1. ordered CoS0.5Se0.5 (space group P21/m, monoclinic): DFT (PBE) first-shell ⟨d⟩ at the Co site 2.405 angstrom
2. ordered CoGe0.5Si0.5 (space group P21/c, monoclinic): DFT (PBE) first-shell ⟨d⟩ at the Co site 2.463 angstrom
3. AuCo7In4 (space group P2/m, monoclinic): DFT (r2SCAN) first-shell ⟨d⟩ at the Co site 2.815 angstrom
4. Bi2Co3In2 (space group C2/m, monoclinic): DFT (r2SCAN) first-shell ⟨d⟩ at the Co site 2.751 angstrom